Calculated properties

We ran PET-OMat-S+D3(BJ) (machine-learned potential) on marcasite-type RuSb2 (-2% biaxial strain in the (001) plane) and found that its lowest optical phonon at the zone centre (negative if imaginary) is 86.43 cm⁻¹.
We ran PET-MAD-S 1.6+D3(BJ) (machine-learned potential) on orthorhombic InAlAsBi (Pmm2, orthorhombic) (-3% biaxial strain in the (100) plane) and found that its volume is 28.5 Å³/atom.
When monoclinic TiSi2O6 (C2, monoclinic) (+1% biaxial strain in the (100) plane, other dimensions held) is calculated with r2SCAN, the calculated band gap is 4.69 eV.
We ran MS2 on rhombohedral NiO (R-3m, rhombohedral) (+3% biaxial strain in the (11-20) plane) (remark: doubtful) and found that its mean electron effective mass is 1.07 m_e.
We ran PET-MAD-S 1.6+D3(BJ) (machine-learned potential) on monoclinic In3Ga3As4Sb2 (Cm, monoclinic) (remark: without LO-TO splitting) and found that its highest zone-center phonon frequency is 247 cm-1.
We ran AM05 on rhombohedral YAlO3 (R-3, rhombohedral) and found that its calculated band gap is 4.76 eV.
We ran PBEsol on B3SbAs2 (Imm2) and found that its calculated smallest direct gap is 1.282 eV.
When monoclinic HfNb2TiC4 (C2/m, monoclinic) (-1% biaxial strain in the (100) plane) is calculated with r2SCAN, the volume is 11.1 Å³/atom.